Simulation summary

Compound  System  Theory  Remark  Activation barrier from the adsorbed reactant [eV]  Energy of the transition state relative to the gas-phase reactant [eV]  Energy of the transition state less that on the clean surface, both relative to the gas [eV]
loss of H from Rh(acac)(CO)₂* to give Rh(CH₃C(O)CHC(CH₂)O)(CO)₂* and H* on Rh(111) precovered by CO at 7.6 per nm²  1.57 nm² cell, acac: acetylacetonate  rev-vdW-DF2  this method missed its lab check on clean surfaces' barriers; the barrier may be far too high, as the path may not begin at the reactant's lowest pose  0.95  -1.43  1.49